## intermetallic YAgAl (P-6m2, hexagonal), neutral yttrium-on-silver antisite, 36-atom cell
HSE06 results
density of states within about 0.4 eV of the Fermi energy: 0.456 states/eV per atom

## palladium nickel fluoride Pd$_{2}$NiF$_{8}$ (C2/m, monoclinic)
PBEsol results
remark: not the ground state
density of states within about 0.4 eV of the Fermi energy: 0.528 states/eV per atom
spin polarization ratio near the Fermi energy: -29.73 %
G$_{VRH}$: 27.25 GPa
VRH Young's modulus: 72.13 GPa
maximum local spin moment: 1.604 μ_B
ν (Hill average): 0.323

## Ba2Al7Ge (P-4m2), neutral Al vacancy (site 4 of 5), 40-atom cell
PBEsol results
density of states within about 0.4 eV of the Fermi energy: 0.321 states/eV per atom

## intermetallic Ag$_{3}$Sn (P6$_{3}$/mmc, hexagonal)
AM05 results
density of states within about 0.4 eV of the Fermi energy: 0.266 states/eV per atom